Computed values

| Compound | Case | Functional | Remark | Result |
|---|---|---|---|---|
| CCHCHCHCC_ads on iridium (100) | - | rev-vdW-DF2 | - | net atoms-in-molecules (AIM) charge of the adsorbate -0.95 e; ΔWF on adsorption, 1.19 nm² per adsorbate -0.66 eV; top harmonic vibrational frequency of the adsorbed species 3031 cm⁻¹ |
| Ru(acac)2(CO)2 adsorbed on Ru(10-15) precovered with 5.9 O per nm² | 1.69 nm² cell, acac: acetylacetonate | rev-vdW-DF2 | the layer rearranges into a higher form than its reference, and a lower one may exist; the search may have missed a lower arrangement of the layer | net atoms-in-molecules (AIM) charge of the adsorbate -0.72 e; ΔWF on adsorption -1.45 eV; top harmonic vibrational frequency of the adsorbed species 3106 cm⁻¹ |
| RuCp2 adsorbed on GaN(10-10), with one F on each top Ga and one H on each top N | undissociated, 1.01 molecules/nm² | r2SCAN+rVV10 | the gap nearly closes, so it's sensitive to the cell and method | net QTAIM charge of the adsorbate 0.06 e; ΔE_vac on adsorption -0.54 eV |
| atomic nitrogen adsorbed on molybdenum (110) with CH2CHCHCH2 preadsorbed at 1.8 per nm² | A = 1.12 nm² | rev-vdW-DF2 | the layer has a lower arrangement that the search missed | net atoms-in-molecules (AIM) charge of the adsorbate -1.24 e; ΔWF on adsorption 0.05 eV; top harmonic vibrational frequency of the adsorbed species 547 cm⁻¹ |